Computed values

Within PBE0@PBE, a two-dimensional (2D) nanosheet of HfS3 (P2_1/m, monoclinic) (1L) is found to have an ionization potential (IP) of 6.8 eV.
A two-dimensional (2D) nanosheet of MgCdI4 was studied in HSE06@PBE, where its ionization potential (IP) equals 6.8 eV.
A two-dimensional (2D) nanosheet of GeSb2Te4 (R3m, rhombohedral) (1L) was studied in HSE06 (remark: doubtful), where its ionization potential (IP) equals 4.7 eV.
the (100) Mg5Se2Te3 surface (C2/m, monoclinic) (film thickness 18.3 Å) was studied in PBEsol+D3, where its ionization potential (IP) equals 5.1 eV.